DFT results

Within PBEsol, Hg4ZnSe2Te3 (space group R3m) is found to have a lowest optical phonon frequency at Γ (imaginary shown as negative) of 16.87 cm⁻¹.
CaZnOS (space group P63mc) was studied in PBEsol+D3 (remark: without LO-TO splitting), where its highest optical phonon frequency at Γ equals 630 cm⁻¹.
Within MACE-MPA-0 (machine-learned potential), Ga2Al2As3Sb (space group Cmm2) (uniaxial strain ∥ [010]: +2%) is found to have a lowest optical phonon frequency at Γ (imaginary shown as negative) of 70.42 cm⁻¹.
Sn5Ge4C3 (space group Cm) was studied in PBEsol (remark: without LO-TO splitting), where its highest optical phonon frequency at Γ equals 951 cm⁻¹.
Y2AlSi2 (space group Immm) (+0.5% equibiaxial strain in (001)) was studied in LDA, where its density of states within about 0.2 eV of the Fermi energy equals 0.501 states/eV per atom, its strain energy per atom equals 0.556 meV per atom and its average in-plane normal stress (+ tensile, − compressive) equals 0.931 GPa.
Within TASK, BiAs3S2Te4 (space group R3m) is found to have a computed energy gap of 0.5 eV.
Hf2SSe2Te (space group P3m1) (uniaxially strained by +1.5% along [11-20], zero transverse strain) was studied in HSE06+D3(BJ), where its density of states within about 0.2 eV of the Fermi energy equals 0.122 states/eV per atom, its strain energy per atom equals 2.032 meV per atom and its uniaxial tensile stress (negative in compression) equals 1.715 GPa.
RuCu3 (space group Pmmm) was studied in r²SCAN, where its EPC constant λ equals 0.419 and its conduction-electron mean free path at 300 K equals 6.827 nm.
NiPt (space group Pm-3m) was studied in HISS, where its mean atomic volume equals 13 Å³/atom.
Within r²SCAN, LaSc3S4 (space group Pm-3m) is found to have an E_form of -2.1 eV atom⁻¹.
NbPd2Sn (space group Fm-3m) was studied in HSE06, where its density of states within about 0.2 eV of the Fermi energy equals 0.430 states/eV per atom and its Fermi-surface average of v_F equals 5.635 10⁵ m/s.
Within AM05, Rb2CdF2Cl2 (space group I4/mmm) (at 4.5 GPa) is found to have a lowest optical phonon frequency at Γ (imaginary shown as negative) of 52.68 cm⁻¹.
BeInAlS4 (space group I-4) was studied in LDA, where its orientationally averaged effective hole mass (harmonic average) equals 0.545 m0.
Within PBEsol+D3, K2CaCd2Te4 (space group C2/m) is found to have an electron band mass of 0.18 m0.
CsSrSb (space group P4/nmm) was studied in PET-OMat-S+D3(BJ) (machine-learned potential), where its E_form equals -0.8 eV atom⁻¹.
Sc6N3S2O (space group C2/m) was studied in MACE-MPA-0 (machine-learned potential), where its mean atomic volume equals 13 Å³/atom.